Formula, Symmetry, System, Functional, Result
Bi2Si3O9, "P6_3/m, hexagonal", pressure: 8 GPa, r²SCAN, hole effective mass (harmonic mean over directions) 1.293 m_e
IrCu5, R32, -1.5% biaxial strain in the (10-10) plane, GGA-PBEsol, DOS near E_F (about ±0.2 eV) 0.473 states/eV per atom; energy difference ΔE with respect to the unstrained lattice 4.449 meV per atom; mean biaxial stress (tension positive) -3.933 GPa